Computed values

When an In atom (with a share of the trapped electrons; neighbours O at 2.15, 2.22, 2.23 and 2.23 Å; nearest metal Ga at 2.71 Å; 5.23 Å from the defect) at an O vacancy holding one H (charge -1; as H on metal; the missing O was bonded to 2 Ga and 1 Zn; nearest metals Zn at 1.7 Å, Ga at 1.7 Å, Ga at 2.9 Å, Ga at 3.5 Å and In at 3.8 Å) in underdense amorphous InGaZnO<sub>4</sub> of density 4.75 g/cm³ is calculated with HSE06 ΔSCF on r2SCAN geometries (remark: not checked against measurements; a learned potential made the glass; metals trap two of the electrons, and in HSE06 such forms are almost never as stable as charge +1; without the cell's charged background, about 0.2 eV higher per unit of positive charge), the ΔBE(In 3d) relative to the In mean in the defect-free film is -0.67 eV.
We ran r2SCAN+rVV10 on PH3 adsorbed on α-cristobalite SiO2(101) with 4.9 single silanols per nm² (coverage 0.61 per nm², intact) and found that its adsorption-induced deformation energy of the surface is 0.05 eV, its deformation energy of the adsorbate is 0.01 eV, its interaction energy between the distorted adsorbate and distorted surface is -0.39 eV, its E<sub>c</sub>^nl contribution to E<sub>ads</sub> is -0.12 eV, its ΔZPE of adsorption is 0.04 eV and its harmonic wavenumber of the highest-frequency adsorbate mode is 2436 1/cm.